Calculated properties

formula, space group, method, E_form [eV/atom]
YPdHgGe2, #119, BEEF-vdW, -0.33